DFT results

Calculations on the reaction [C6H6N]* + Ru(EtCp)2 → EtCp* + [C6H6N]Ru(EtCp)* (Ru(EtCp)2 = bis(ethylcyclopentadienyl)ruthenium) at a full inhibitor layer of aniline (bound by aniline + OH* → C6H6N* + H2O; 2.3 per nm²) on hydroxylated monoclinic ZrO₂(-111) with 4.5 bridging OH nm⁻² (A = 1.33 nm² per cell) with r²SCAN+rVV10 (remark: not checked against measurements; from a constrained structure, not a true saddle) yield a transition-state energy relative to the separated reactants of 1.06 eV and an activation barrier from the adsorbed state of 2.07 eV. With PBE0-D3(BJ) on r²SCAN+rVV10 geometries, we obtain for the reaction Si-N + HF → Si-F + H-N of one molecule with one Si-N bond in amorphous hydrogenated silicon nitride (SiN:H) with 20 atomic percent hydrogen (simulation cell Si₄₄N₆₂H₂₆) (one Si–N bond (1.78 Å, chosen for a low saddle-point energy), Si under attack 4-fold coordinated by N, leaving N shared by 1 H and 2 Si at 112° and 133° to the bond) (remark: barely checked against measurements; the glass is a bond-switching model; probably about 0.2 eV too low, to judge by coupled cluster on molecules; the highest of 2 saddles; the attacked bond doesn't fully break; a higher saddle may lie on the way) an E_TS (vs. free gas + empty glass) of -0.26 eV and a ΔE‡ relative to the molecule's lowest minimum beside the bond of 0.28 eV. Calculations on the reaction Si-CH3 + NH3 → Si-NH2 + CH4 of one molecule with one Si-CH3 bond in low-k organosilicate glass (SiCOH) with a 1:1 CH3:Si ratio (Si₂₂C₂₂O₃₃H₆₆ supercell) (a single 1.84 Å bond, picked for its low TS energy, between the attacked Si (bound to 3 O, 1 C) and the leaving C (bound to 3 H, 1 Si, angles to the bond 111°, 111°, 112°)) with r²SCAN on r²SCAN+rVV10 geometries (remark: barely checked against measurements; the glass is a bond-switching model; probably about 0.2 eV too low, to judge by coupled cluster on molecules) yield an E_TS (vs. free gas + empty glass) of 1.86 eV and a ΔE‡ relative to the molecule's lowest minimum beside the bond of 1.97 eV. With HSE06-D3(BJ)//r²SCAN+rVV10, we obtain for the reaction N-H* + Mo(NMe2)4 → N-Mo(NMe2)3* + HNMe2 (Mo(NMe2)4 = tetrakis(dimethylamido)molybdenum) at a full inhibitor layer of acetic acid (bound by AcOH + NH2* → C2H3O2* + NH3; 4.3 per nm²), less one molecule per cell, on a-Si₃N₄ surface bearing 4.3 NH₂ groups and 4.3 NH groups per nm² (A = 1.16 nm² per cell) (remark: not checked against measurements; its edge-sharing tetrahedra may be unusually reactive; one patch of a glass that a learned potential made; the slab has a lower form) a transition-state energy relative to the separated reactants of 1.10 eV, an activation barrier from the adsorbed state of 1.95 eV, an inhibitor-induced shift in transition-state energy (inhibited minus uninhibited surface, each at its best site) of 1.30 eV and a ΔE, separated reactants → separated products of -0.04 eV. Calculations on the reaction Si-N + HCl → Si-Cl + H-N of one molecule with one Si-N bond in a-SiCN:H (39 at.% H, Si₃₆N₂₂C₂₈H₅₄) (one site selected as typical, initial bond length 1.77 Å, attacked Si linked to 3 N and 1 C, leaving-group N to 3 Si at 118° and 122° to the bond being broken) with PBE0-D3(BJ) on r²SCAN+rVV10 geometries (remark: barely checked against measurements; the glass is a bond-switching model; probably about 0.2 eV too low, to judge by coupled cluster on molecules; the highest of 2 saddles) yield an E_TS (vs. free gas + empty glass) of 0.29 eV. Calculations on the reaction O-H* + MoOCl4 → O-MoOCl3* + HCl at a full inhibitor layer of bis(dimethylamino)dimethylsilane (bound by SiMe2(NMe2)2 + H* → SiC4H12N* + C2H7N; 1.8 per nm²) on OH-terminated amorphous Al₂O₃ (7.2 OH nm⁻²) (A = 1.11 nm² per cell) with optB88-vdW//r²SCAN+rVV10 (remark: not checked against measurements; from a constrained structure, not a true saddle; one patch of a glass that a learned potential made; the products lie above the transition state; the slab has a lower form) yield a transition-state energy relative to the separated reactants of -0.77 eV and an inhibitor-induced shift in transition-state energy (inhibited minus uninhibited surface, each at its best site) of 0.43 eV. Calculations on the reaction HfCl4 → HfCl3* + Cl* at a full inhibitor layer of 3-hexyne (bound by hexyne → C6H9* + H*; 2.6 per nm²), less one molecule per cell, on bare C54-TiSi2(001) (1.57 nm² cell) with rev-vdW-DF2//r²SCAN+rVV10 (remark: not checked against measurements; from a constrained structure, not a true saddle; the slab has a lower form) yield a transition-state energy relative to the separated reactants of -2.17 eV, an activation barrier from the adsorbed state of 0.90 eV and an inhibitor-induced shift in transition-state energy (inhibited minus uninhibited surface, each at its best site) of 1.05 eV. With optB88-vdW//r²SCAN+rVV10, we obtain for the reaction O-H* + MoCl5 → O-MoCl4* + HCl at a full inhibitor layer of butanethiol (bound by BuSH + OH* → C4H9S* + H2O; 3.3 per nm²) on OH-terminated amorphous HfO₂ (6.7 OH nm⁻²) (A = 1.19 nm² per cell) (remark: not checked against measurements; from a constrained structure, not a true saddle; one patch of a glass that a learned potential made; the products lie above the transition state) a transition-state energy relative to the separated reactants of -0.05 eV and an inhibitor-induced shift in transition-state energy (inhibited minus uninhibited surface, each at its best site) of 1.84 eV.